When the point defect Mn<sub>Cr</sub> in CrRh<sub>7</sub> (Fm-3m) (1/4 substitution) is calculated with DFT-r2SCAN (remark: doubtful), the net spin moment of the cell is 9.813 μB.

We ran WC on the point defect As<sub>Se</sub> in MgCdSe<sub>2</sub> (P-4m2) (1/16 substitution) and found that its net spin moment of the cell is 1 μB and its largest spin moment on one atom is 0.457 μB.

We ran DFT-r2SCAN on the point defect Ba<sub>Rb</sub> (7-fold site) in Rb<sub>2</sub>LiAsO<sub>4</sub> (P2<sub>1</sub>) (1/8 substitution) and found that its net spin moment of the cell is 1 μB and its largest spin moment on one atom is 0.247 μB.

When S substituting for O (4-fold site) in BaCoSe2O8 (R-3) (1 in 24) is calculated with DFT-r2SCAN, the net spin moment of the cell is 9 μB and the largest spin moment on one atom is 2.660 μB.

When the point defect N<sub>O</sub> in K<sub>2</sub>LaO<sub>6</sub>I (Fm-3m) (N doping level: 16.7%) is calculated with WC, the net spin moment of the cell is 1 μB and the largest spin moment on one atom is 0.521 μB.

When the point defect Co<sub>Se</sub> (site 2 of 2) in γ-GaSe (R3m) (1/14 substitution) is calculated with rVV10 (remark: doubtful: the moment doesn't fit the electron count, so bands are partly filled on this k-mesh), the net spin moment of the cell is 0.844 μB and the largest spin moment on one atom is 0.980 μB.

When the point defect Bi<sub>Co</sub> (site 1 of 2) in LiCoSO<sub>4</sub>F (P-1) (1/4 substitution) is calculated with DFT-PBEsol, the net spin moment of the cell is 8 μB and the largest spin moment on one atom is 2.375 μB.

When the neutral point defect V<sub>As</sub> (site 5 of 8) in InGa<sub>5</sub>Al<sub>2</sub>As<sub>8</sub> (R3m) (48-atom host supercell) is calculated with DFT-r2SCAN (remark: doubtful), the net spin moment of the cell is 1 μB.

When Sb substituting for S (site 7 of 8) in TiSn3S8 (P3m1) (1 in 24) is calculated with DFT (LDA) (remark: doubtful: the moment doesn't fit the electron count, so bands are partly filled on this k-mesh), the net spin moment of the cell is 0.730 μB and the largest spin moment on one atom is 0.244 μB.

When the point defect Ag<sub>Pb</sub> in PbCdZn<sub>2</sub>Se<sub>4</sub> (I-4) (1/4 substitution) is calculated with r2SCAN+rVV10 (remark: doubtful: the moment doesn't fit the electron count, so bands are partly filled on this k-mesh), the net spin moment of the cell is 0.764 μB and the largest spin moment on one atom is 0.072 μB.

We ran BEEF-vdW on the point defect Cu<sub>Ca</sub> in Ca<sub>3</sub>UO<sub>6</sub> (R-3) (1/12 substitution) and found that its net spin moment of the cell is 1 μB and its largest spin moment on one atom is 0.539 μB.

We ran rMS-RPBEl on S substituting for O (4-fold site) in Mn2Sb2O7 (Fd-3m) (1 in 28) (remark: not the ground state) and found that its net spin moment of the cell is 39.97 μB and its largest spin moment on one atom is 4.614 μB.

We ran r2SCAN+rVV10 on the neutral point defect Li<sub>i</sub> in AlBr<sub>4</sub> (P-1) (30-atom host supercell) and found that its net spin moment of the cell is 1 μB and its largest spin moment on one atom is 0.381 μB.

When the point defect Ti<sub>Ta</sub> in fergusonite GdTaO<sub>4</sub> (C2/c) (1/4 substitution) is calculated with DFT-r2SCAN, the net spin moment of the cell is 27 μB and the largest spin moment on one atom is 6.925 μB.

When the point defect Bi<sub>Si</sub> in Sn<sub>6</sub>SiO<sub>8</sub> (F-43m) (1/4 substitution) is calculated with SCAN+rVV10 (remark: doubtful), the net spin moment of the cell is 1 μB.

When the point defect Cr<sub>Ca</sub> in scheelite-type CaMoO<sub>4</sub> (1/4 substitution) is calculated with TM, the net spin moment of the cell is 4 μB and the largest spin moment on one atom is 3.590 μB.

We ran MGGAC on the point defect Zn<sub>Ga</sub> in GaAl<sub>5</sub>As<sub>2</sub>Sb<sub>4</sub> (P3m1) (1/4 substitution) (remark: doubtful: the moment doesn't fit the electron count, so bands are partly filled on this k-mesh) and found that its net spin moment of the cell is 0.710 μB and its largest spin moment on one atom is 0.056 μB.

We ran r2SCAN+rVV10 on Ru substituting for Al in beta-Al2TiO5 (Cmcm) (1 in 12) and found that its net spin moment of the cell is 1 μB and its largest spin moment on one atom is 0.665 μB.

We ran TASK on the neutral point defect Na<sub>i</sub> in Na<sub>2</sub>Te<sub>3</sub>Mo<sub>3</sub>O<sub>16</sub> (C2) (24-atom host supercell) and found that its net spin moment of the cell is 1.002 μB and its largest spin moment on one atom is 0.733 μB.

We ran r2SCAN+D3(BJ)-ATM on the point defect Ag<sub>Sr</sub> in SrSnO<sub>3</sub> (R-3c) (Ag doping level: 25%) and found that its net spin moment of the cell is 1 μB.

When the point defect Na<sub>Sr</sub> in Sr<sub>3</sub>Al<sub>3</sub>Ge<sub>2</sub>SbO<sub>14</sub> (P321) (1/6 substitution) is calculated with DFT-PBEsol, the net spin moment of the cell is 1 μB and the largest spin moment on one atom is 0.094 μB.

When the neutral point defect V<sub>F</sub> (3-fold site) in CsMnF<sub>4</sub> (P4/n) (24-atom host supercell) is calculated with DFT-r2SCAN, the net spin moment of the cell is 17 μB and the largest spin moment on one atom is 4.142 μB.

When the point defect Ge<sub>Fe</sub> in clinopyroxene LiFeSi<sub>2</sub>O<sub>6</sub> (C2/c) (1/4 substitution) is calculated with DFT-r2SCAN (remark: not the ground state), the net spin moment of the cell is 14 μB and the largest spin moment on one atom is 3.902 μB.

We ran DFT (LDA) on the point defect Te<sub>S</sub> (5-fold site) in MnSbS<sub>2</sub>Cl (Pnma) (1/16 substitution) (remark: not the ground state) and found that its net spin moment of the cell is 40 μB and its largest spin moment on one atom is 4.718 μB.

We ran DFT-r2SCAN on the neutral point defect V<sub>Mn</sub> in KMnCl<sub>3</sub> (I4/mcm) (30-atom host supercell) and found that its net spin moment of the cell is 2.999 μB and its largest spin moment on one atom is 4.429 μB.

We ran DFT-r2SCAN on vanadium replacing titanium in Li<sub>2</sub>Ag<sub>2</sub>TiS<sub>4</sub> (I-42m) (1/4 substitution) and found that its net spin moment of the cell is 1 μB and its largest spin moment on one atom is 0.971 μB.

When the neutral point defect V<sub>Sn</sub> in Rb<sub>4</sub>Zn<sub>2</sub>PbSn (Amm2) (32-atom host supercell) is calculated with DFT (LDA) (remark: doubtful), the net spin moment of the cell is 0.000 μB.

We ran HISS on the neutral point defect V<sub>Zn</sub> in MgZn<sub>3</sub>Se<sub>4</sub> (P-43m) (32-atom host supercell) (remark: doubtful) and found that its net spin moment of the cell is 0.250 μB and its largest spin moment on one atom is 0.043 μB.

When the point defect Cl<sub>O</sub> (site 11 of 14) in La<sub>2</sub>Si<sub>2</sub>O<sub>7</sub> (P1) (1/28 substitution) is calculated with DFT-r2SCAN, the net spin moment of the cell is 1 μB and the largest spin moment on one atom is 0.189 μB.

When the point defect Pt<sub>Cu</sub> (6-fold site) in CuFeSe<sub>2</sub> (P-42m) (1/8 substitution) is calculated with r2SCAN+rVV10 (remark: doubtful), the net spin moment of the cell is 0.003 μB and the largest spin moment on one atom is 3.396 μB.

We ran DFT (LDA) on a strontium substitutional on rubidium (SrRb) in Cs2RbK2CuSb2 (#166) (1 in 4) (remark: doubtful: the moment doesn't fit the electron count, so bands are partly filled on this k-mesh) and found that its net spin moment of the cell is 0.750 μB and its largest spin moment on one atom is 0.259 μB.

When the point defect Co<sub>Fe</sub> in LiFeAl<sub>2</sub>O<sub>6</sub> (C2/m) (1/5 substitution) is calculated with DSH (remark: not the ground state), the net spin moment of the cell is 14 μB and the largest spin moment on one atom is 3.680 μB.